Calculated properties

r²SCAN gives monoclinic Cl2Cu5O12Se4 in P2_1/c a hole mass (along a) of 18 m_e and a hole mass (along b) of 36 m_e.

r²SCAN gives triclinic CrS14Si2Y6 in P1 a hole mass (at 12° from [1−11]) of 7.5 m_e, a hole mass (along [1−1−1]) of 22 m_e and a hole mass (at 28° from [11−1]) of 29 m_e.